Simulation summary

## hexagonal FeNbB₄ [P6/mmm], Oᵢ⁰ center, 24-atom supercell, referenced to the pure elements
r2SCAN results
formation energy E_f: 4.0 eV

## PdV2S2Se4 [C2/m], neutral Se vacancy (3-fold site), 27-atom cell, from the pure elements
r2SCAN+rVV10 results
remark: doubtful
formation energy E_f: 1.7 eV

## LaIr2Zn2B [P4/mmm], neutral La vacancy, 24-atom cell, from the pure elements
r2SCAN+D3(BJ)-ATM results
formation energy E_f: 3.9 eV

## hexagonal AlGa₂Sb₃ [P6₃mc], v_Sb⁰ center (next to 3 Al and 1 Ga), 36-atom supercell, referenced to the pure elements
r2SCAN+D3(BJ)-ATM results
formation energy E_f: 3.8 eV